Simulation summary

formula & symmetry & method & vibrationally corrected PBEsol equilibrium volume at room temperature [Å³/atom] \\
\hline
Hg3IrTm4 & Cmmm & PBEsol, at 300 K with vibrations & 22.43 \\
DyTaN2 & P63/mmc & PBEsol, at 300 K with vibrations & 11.92 \\